Computed values

## cubic MgAg2Zn (Fm-3m, #225)
DFT (PBEsol) results
remark: not checked against measurements
ballistic conductance per unit area across the (001) plane: 0.865 ×10¹⁵ S/m²
ballistic conductance per unit area across the (110) plane: 0.848 ×10¹⁵ S/m²
ballistic conductance per unit area across the (111) plane: 0.886 ×10¹⁵ S/m²
mean ballistic G/A, averaged over all planes: 0.865 ×10¹⁵ S/m²